First-principles data

In-Ga-Zn oxide (amorphous, 2:1:2 metal atomic ratio), O atom (bonded to 3 In and 1 Zn; 3.00 Å from the defect) at interstitial H (charge -1; as H on metal; nearest metals Ga at 1.6 Å, Ga at 1.9 Å, Zn at 3.1 Å, In at 3.1 Å and Ga at 3.4 Å) by LAK on r²SCAN geometries (remark: such values missed their lab check; a learned potential made the glass; usually not the lowest form at this charge; includes a lasting rearrangement of the glass; the sign means little, as η is near 1) => nuclear quadrupole coupling constant C_Q of ¹⁷O 2.21 MHz
amorphous In-Ga-Zn oxide (In:Ga:Zn = 3:1:1), O atom (bonded to 2 In and 1 Ga; 2.59 Å from the defect) at interstitial H (charge -1; as H on metal; nearest metals In at 1.8 Å, In at 2.3 Å, In at 2.7 Å, In at 3.0 Å and Ga at 3.2 Å) by LAK on r²SCAN geometries (remark: such values missed their lab check; a learned potential made the glass; usually not the lowest form at this charge) => nuclear quadrupole coupling constant C_Q of ¹⁷O 4.99 MHz
amorphous In-Ga-Zn oxide (In:Ga:Zn = 1:4:1), O atom (bonded to 2 In and 1 Ga at 1.84 to 2.10 Å), defect-free, quenched sample 3 by HSE06 on r²SCAN geometries (remark: such values missed their lab check; a learned potential made the glass) => nuclear quadrupole coupling constant C_Q of ¹⁷O 5.19 MHz
In-Ga-Zn oxide (amorphous, 4:1:1 metal atomic ratio), O atom (bonded to 2 In and 1 Ga; 3.64 Å from the defect) at an O vacancy with one H 2.5 Å away (charge -1; as H on metal; the missing O was bonded to 4 In; the metals nearest to the vacant site are In at 1.9 Å, In at 2.0 Å, In at 2.0 Å, In at 2.4 Å and In at 3.7 Å) by HSE06 on r²SCAN geometries (remark: such values missed their lab check; a learned potential made the glass; the structure isn't a minimum in HSE06; it may ionize in a larger cell; metals trap two of the electrons, and in HSE06 such forms are almost never as stable as charge +1; includes a lasting rearrangement of the glass) => nuclear quadrupole coupling constant C_Q of ¹⁷O 5.31 MHz
amorphous In-Zn oxide (In:Zn = 1:1), O atom (bonded to 2 In and 2 Zn; 3.67 Å from the defect) at an O vacancy (charge +2; the missing O was bonded to 2 In and 2 Zn; nearest metals Zn at 2.1 Å, Zn at 2.2 Å, In at 2.3 Å, In at 2.8 Å and In at 3.3 Å) by HSE06 on r²SCAN geometries (remark: such values missed their lab check; a learned potential made the glass) => nuclear quadrupole coupling constant C_Q of ¹⁷O 1.54 MHz
In-Ga-Zn oxide (amorphous, 2:3:1 metal atomic ratio), O atom (bonded to 1 Ga and 2 Zn; 3.86 Å from the defect) at interstitial H (charge -1; as H on metal; nearest metals In at 2.0 Å, In at 2.0 Å, Ga at 2.6 Å, Zn at 3.2 Å and In at 3.3 Å) by LAK on r²SCAN geometries (remark: such values missed their lab check; a learned potential made the glass; usually not the lowest form at this charge) => nuclear quadrupole coupling constant C_Q of ¹⁷O 4.30 MHz
amorphous In-Zn oxide (In:Zn = 5:1), O atom (bonded to 4 In; 3.06 Å from the defect) at an O vacancy holding one H (charge -1; as H on metal; the missing O was bonded to 4 In; nearest metals In at 1.9 Å, In at 2.0 Å, In at 2.3 Å, In at 2.9 Å and Zn at 3.7 Å) by r2SCAN meta-GGA (remark: such values missed their lab check; a learned potential made the glass; it may ionize in a larger cell; metals trap two of the electrons, and in HSE06 such forms are almost never as stable as charge +1) => nuclear quadrupole coupling constant C_Q of ¹⁷O 2.39 MHz, asymmetry η_Q of the quadrupole coupling tensor 0.30
amorphous In-Ga-Zn oxide (In:Ga:Zn = 1:2:1), O atom (bonded to 2 In, 1 Ga and 1 Zn; 4.00 Å from the defect) at an O vacancy (charge 0; the missing O was bonded to 2 Ga and 1 Zn; nearest metals Zn at 1.6 Å, Ga at 1.7 Å, Ga at 2.3 Å, Ga at 2.8 Å and Zn at 3.7 Å) by r2SCAN meta-GGA (remark: such values missed their lab check; a learned potential made the glass) => nuclear quadrupole coupling constant C_Q of ¹⁷O 2.32 MHz, asymmetry η_Q of the quadrupole coupling tensor 0.37
amorphous oxide of Ga and Zn in the atomic ratio 5:1, O atom (bonded to 2 Ga and 2 Zn at 1.85 to 2.48 Å), melt-quench model no. 6, without defects by r2SCAN meta-GGA (remark: such values missed their lab check; a learned potential made the glass) => nuclear quadrupole coupling constant C_Q of ¹⁷O 4.77 MHz, asymmetry η_Q of the quadrupole coupling tensor 0.87
amorphous In-Ga oxide (In:Ga = 1:2), O atom (bonded to 2 In and 1 Ga; 2.81 Å from the defect) at interstitial H (charge -1; as a hydroxyl; nearest metals Ga at 2.4 Å, Ga at 2.5 Å, Ga at 2.6 Å, Ga at 2.6 Å and In at 2.8 Å) by LAK on r²SCAN geometries (remark: such values missed their lab check; a learned potential made the glass; metals trap two of the electrons, and in HSE06 such forms are almost never as stable as charge +1; includes a lasting rearrangement of the glass) => nuclear quadrupole coupling constant C_Q of ¹⁷O 5.07 MHz
amorphous Ga2O3, O atom (bonded to 3 Ga at 1.84 to 2.00 Å) (the higher in coupling of 2 such), defect-free, quenched sample 8 by HSE06 on r²SCAN geometries (remark: such values missed their lab check; a learned potential made the glass; the sign means little, as η is near 1) => nuclear quadrupole coupling constant C_Q of ¹⁷O 5.93 MHz
In-Ga-Zn oxide (amorphous, 2:1:1 metal atomic ratio), O atom (neighbours Ga at 1.83 Å (which has 4 O), Zn at 1.90 Å (4 O), In at 2.18 Å (3 O); 2.27 Å from the defect) at an O vacancy holding one H (charge -1; as H on metal; the missing O was bonded to 1 In and 2 Ga; nearest metals Ga at 1.9 Å, Ga at 2.0 Å, In at 2.3 Å, In at 3.0 Å and Zn at 3.5 Å) by LAK on r²SCAN geometries (remark: such values missed their lab check; a learned potential made the glass; it may ionize in a larger cell; metals trap two of the electrons, and in HSE06 such forms are almost never as stable as charge +1; the sign means little, as η is near 1) => nuclear quadrupole coupling constant C_Q of ¹⁷O 3.27 MHz, asymmetry η_Q of the quadrupole coupling tensor 0.93
amorphous Ga-Zn oxide (Ga:Zn = 1:2), O atom (bonded to 1 Ga and 3 Zn; 3.15 Å from the defect) (the higher in coupling of 2 such) at an O vacancy (charge 0; the missing O was bonded to 1 Ga and 3 Zn; nearest metals Zn at 1.4 Å, Zn at 1.8 Å, Zn at 1.8 Å, Ga at 3.2 Å and Zn at 3.2 Å) by r2SCAN meta-GGA (remark: such values missed their lab check; a learned potential made the glass; includes a lasting rearrangement of the glass) => nuclear quadrupole coupling constant C_Q of ¹⁷O -2.47 MHz, asymmetry η_Q of the quadrupole coupling tensor 0.39
amorphous oxide of In and Zn in the atomic ratio 2:1, O atom (bonded to 3 In; 2.91 Å from the defect) at an O vacancy with one H 4.4 Å away (charge -1; as H on metal; the missing O was bonded to 2 In and 2 Zn; the metals nearest to the vacant site are In at 1.8 Å, In at 2.0 Å, Zn at 2.2 Å, Zn at 3.2 Å and In at 3.5 Å) by LAK on r²SCAN geometries (remark: such values missed their lab check; a learned potential made the glass; the structure isn't a minimum in HSE06; it may ionize in a larger cell; metals trap two of the electrons, and in HSE06 such forms are almost never as stable as charge +1) => nuclear quadrupole coupling constant C_Q of ¹⁷O 4.50 MHz
amorphous oxide of Ga and Zn in the atomic ratio 1:1, O atom (bonded to 3 Ga at 1.85 to 1.91 Å), melt-quench model no. 7, without defects by r2SCAN meta-GGA (remark: such values missed their lab check; a learned potential made the glass) => nuclear quadrupole coupling constant C_Q of ¹⁷O 5.57 MHz, asymmetry η_Q of the quadrupole coupling tensor 0.11
amorphous-phase In2O3, O atom (bonded to 4 In; 3.10 Å from the defect) at an O vacancy (charge +2; the missing O was bonded to 3 In; nearest metals In at 2.2 Å, In at 2.3 Å, In at 2.4 Å, In at 3.1 Å and In at 3.2 Å) by HSE06 on r²SCAN geometries (remark: such values missed their lab check; a learned potential made the glass) => nuclear quadrupole coupling constant C_Q of ¹⁷O -2.73 MHz
amorphous In-Ga oxide (In:Ga = 1:5), O atom (bonded to 1 In and 2 Ga at 1.83 to 2.14 Å) (the higher in coupling of 2 such), defect-free, quenched sample 5 by HSE06 on r²SCAN geometries (remark: such values missed their lab check; a learned potential made the glass) => nuclear quadrupole coupling constant C_Q of ¹⁷O 5.55 MHz
In-Ga-Zn oxide (amorphous, 1:3:6 metal atomic ratio), O atom (bonded to 3 Zn; 3.10 Å from the defect) at an O vacancy (charge 0; the missing O was bonded to 1 Ga and 3 Zn; nearest metals Ga at 1.6 Å, Zn at 1.7 Å, Zn at 1.8 Å, Zn at 2.7 Å and Zn at 3.0 Å) by LAK on r²SCAN geometries (remark: such values missed their lab check; a learned potential made the glass) => nuclear quadrupole coupling constant C_Q of ¹⁷O 4.98 MHz
amorphous oxide of Ga and Zn in the atomic ratio 1:5, O atom (bonded to 2 Ga and 2 Zn at 1.87 to 2.21 Å), melt-quench model no. 6, without defects by HSE06 on r²SCAN geometries (remark: such values missed their lab check; a learned potential made the glass) => nuclear quadrupole coupling constant C_Q of ¹⁷O -2.03 MHz
amorphous Ga-Zn oxide (Ga:Zn = 2:1), O atom (bonded to 3 Ga; 3.08 Å from the defect) at an O vacancy (charge 0; the missing O was bonded to 2 Ga and 1 Zn; nearest metals Ga at 1.4 Å, Zn at 1.7 Å, Ga at 1.8 Å, Zn at 3.3 Å and Ga at 3.5 Å) by LAK on r²SCAN geometries (remark: such values missed their lab check; a learned potential made the glass) => nuclear quadrupole coupling constant C_Q of ¹⁷O 3.86 MHz
In-Ga-Zn oxide (amorphous, 5:1:6 metal atomic ratio), O atom (bonded to 3 In and 1 Zn; 3.82 Å from the defect) at an O vacancy (charge 0; the missing O was bonded to 3 In; nearest metals In at 1.5 Å, In at 2.2 Å, In at 2.6 Å, In at 3.5 Å and Zn at 3.5 Å) by HSE06 on r²SCAN geometries (remark: such values missed their lab check; a learned potential made the glass; includes a lasting rearrangement of the glass) => nuclear quadrupole coupling constant C_Q of ¹⁷O 3.34 MHz
In-Ga-Zn oxide (amorphous, 1:1:4 metal atomic ratio), O atom (bonded to 2 In and 2 Zn; 2.97 Å from the defect) at an O vacancy (charge 0; the missing O was bonded to 2 In and 2 Zn; nearest metals In at 1.5 Å, Zn at 1.8 Å, Zn at 2.2 Å, Ga at 3.0 Å and In at 3.1 Å) by LAK on r²SCAN geometries (remark: such values missed their lab check; a learned potential made the glass) => nuclear quadrupole coupling constant C_Q of ¹⁷O 2.60 MHz
In-Ga-Zn oxide (amorphous, 5:1:3 metal atomic ratio), O atom (bonded to 2 In and 1 Ga; 2.99 Å from the defect) at an O vacancy holding one H (charge -1; as H on metal; the missing O was bonded to 4 In; nearest metals In at 1.8 Å, In at 1.9 Å, In at 2.1 Å, In at 2.8 Å and Ga at 3.7 Å) by LAK on r²SCAN geometries (remark: such values missed their lab check; a learned potential made the glass; it may ionize in a larger cell; metals trap two of the electrons, and in HSE06 such forms are almost never as stable as charge +1) => nuclear quadrupole coupling constant C_Q of ¹⁷O 4.53 MHz
In-Ga-Zn oxide (amorphous, 1:3:2 metal atomic ratio), O atom (bonded to 1 In, 1 Ga and 2 Zn; 3.62 Å from the defect) at an O vacancy holding two H (charge +2; as one H on metal and a hydroxyl; the missing O was bonded to 1 Ga and 3 Zn; nearest metals Zn at 1.8 Å, Zn at 1.9 Å, Ga at 2.2 Å, Zn at 2.9 Å and Ga at 3.3 Å) by HSE06 on r²SCAN geometries (remark: such values missed their lab check; a learned potential made the glass) => nuclear quadrupole coupling constant C_Q of ¹⁷O -1.56 MHz
In-Ga-Zn oxide (amorphous, 2:1:3 metal atomic ratio), O atom (bonded to 2 In, 1 Ga and 1 Zn at 1.90 to 2.20 Å), melt-quench model no. 5, without defects by r2SCAN meta-GGA (remark: such values missed their lab check; a learned potential made the glass) => nuclear quadrupole coupling constant C_Q of ¹⁷O 2.76 MHz, asymmetry η_Q of the quadrupole coupling tensor 0.21
melt-quenched amorphous InGaZnO4 (quench rate 3 K/ps), O atom (bonded to 1 Ga and 3 Zn at 1.82 to 2.11 Å), melt-quench model no. 6, without defects by HSE06 on r²SCAN geometries (remark: such values missed their lab check; a learned potential made the glass; the sign means little, as η is near 1) => nuclear quadrupole coupling constant C_Q of ¹⁷O -2.56 MHz
amorphous In-Zn oxide (In:Zn = 1:3), O atom (bonded to 2 In and 1 Zn; 2.92 Å from the defect) at an O vacancy holding one H (charge -1; as H on metal; the missing O was bonded to 3 In and 1 Zn; nearest metals Zn at 1.8 Å, In at 1.9 Å, Zn at 2.0 Å, In at 2.8 Å and In at 3.7 Å) by HSE06 on r²SCAN geometries (remark: such values missed their lab check; a learned potential made the glass; it may ionize in a larger cell; metals trap two of the electrons, and in HSE06 such forms are almost never as stable as charge +1; includes a lasting rearrangement of the glass) => nuclear quadrupole coupling constant C_Q of ¹⁷O 4.54 MHz
amorphous oxide of In and Zn in the atomic ratio 1:2, O atom (bonded to 2 In and 1 Zn; 3.22 Å from the defect) at an O vacancy holding one H (charge -1; as H on metal; the missing O was bonded to 3 In and 1 Zn; nearest metals In at 2.2 Å, In at 2.2 Å, Zn at 2.3 Å, In at 2.3 Å and In at 3.1 Å) by LAK on r²SCAN geometries (remark: such values missed their lab check; a learned potential made the glass; it may ionize in a larger cell; metals trap two of the electrons, and in HSE06 such forms are almost never as stable as charge +1) => nuclear quadrupole coupling constant C_Q of ¹⁷O 3.61 MHz
In-Ga-Zn oxide (amorphous, 3:1:2 metal atomic ratio), O atom (bonded to 2 In and 1 Ga; 3.63 Å from the defect) at interstitial H (charge -1; as a hydroxyl; nearest metals In at 2.5 Å, In at 2.6 Å, Zn at 2.6 Å, Zn at 2.7 Å and Zn at 2.7 Å) by LAK on r²SCAN geometries (remark: such values missed their lab check; a learned potential made the glass; metals trap two of the electrons, and in HSE06 such forms are almost never as stable as charge +1; includes a lasting rearrangement of the glass) => nuclear quadrupole coupling constant C_Q of ¹⁷O 4.59 MHz
amorphous In-Ga oxide (In:Ga = 3:1), O atom (bonded to 3 In at 2.09 to 2.10 Å), defect-free, quenched sample 7 by r2SCAN meta-GGA (remark: such values missed their lab check; a learned potential made the glass) => nuclear quadrupole coupling constant C_Q of ¹⁷O 3.65 MHz, asymmetry η_Q of the quadrupole coupling tensor 0.84
In-Ga-Zn oxide (amorphous, 1:1:2 metal atomic ratio), O atom (of a hydroxyl; neighbours In at 2.18 Å (which has 6 O), In at 2.19 Å (6 O); H at 0.967 Å; 0.97 Å from the defect) at an O vacancy holding two H (charge +2; as one H on metal and a hydroxyl; the missing O was bonded to 1 Ga and 2 Zn; nearest metals Ga at 1.9 Å, Zn at 2.0 Å, Zn at 2.5 Å, Ga at 3.3 Å and Zn at 3.4 Å) by LAK on r²SCAN geometries (remark: such values missed their lab check; a learned potential made the glass) => nuclear quadrupole coupling constant C_Q of ¹⁷O -6.95 MHz, asymmetry η_Q of the quadrupole coupling tensor 0.64
In-Ga-Zn oxide (amorphous, 10:1:1 metal atomic ratio), O atom (bonded to 4 In; 2.63 Å from the defect) at interstitial H (charge -1; as a hydroxyl; nearest metals Zn at 2.5 Å, In at 2.6 Å, In at 2.8 Å, In at 2.9 Å and In at 3.3 Å) by r2SCAN meta-GGA (remark: such values missed their lab check; a learned potential made the glass; it may ionize in a larger cell; metals trap two of the electrons, and in HSE06 such forms are almost never as stable as charge +1) => nuclear quadrupole coupling constant C_Q of ¹⁷O 2.81 MHz, asymmetry η_Q of the quadrupole coupling tensor 0.29